DFT results

## HgSb2 (P-3m1)
hybrid DFT (HSE06) results
near-Fermi-level density of states (DOS, window half-width ≈ 0.4 eV): 0.273 states/eV per atom